At the mBEEF level, NbMoSi2C4 (P3m1) (P3m1 order with 20% unlike pairs) (remark: doubtful: it includes the strain energy of another functional's geometry) shows a total energy with respect to the P3m1 configuration with 40% unlike-atom pairs of -95.51 meV per atom.
According to HSE06, AlBNP (#156) has a density of states within about 0.4 eV of the Fermi energy of 0.112 states/eV per atom.
At the PBEsol level, Tl$_{2}$MnSiS$_{4}$ (#121) (lattice fixed to that of Tl$_{2}$MnSiSe$_{4}$) (remark: doubtful) shows a harmonic mean of the directional hole effective masses of 1.548 m0.
According to r²SCAN+D3(BJ), MoSeTe (#6) has a ΔH$_{f}$ of -0.43 eV atom⁻¹.